Simulation summary

Task: estimate the r2SCAN result for Li2Yb5O4(BO3)3 [P21/m].
Answer: ΔHf -3.08 eV atom⁻¹

Q: What does r2SCAN give for Mn5S6 [#12]?
A: The ΔHf is -1.00 eV atom⁻¹.